{"formula": "rhombohedral C1 Ge1 Si1 Sn1", "sg": "R3m", "xc": "PET-MAD-S 1.6 (machine-learned potential)", "formation energy [eV per atom]": 0.35}